Calculated properties

PET-OMAD-S (machine-learned potential) gives Nb3W5 (Im-3m, cubic) (remark: without LO-TO splitting) a highest optical phonon frequency at Γ of 252 1/cm.
SevenNet-0 (machine-learned potential) predicts that Nb9Fe2Ru (C2/m, monoclinic) (+1% biaxial strain parallel to (001)) (remark: without LO-TO splitting) has a highest optical phonon frequency at Γ of 187 1/cm.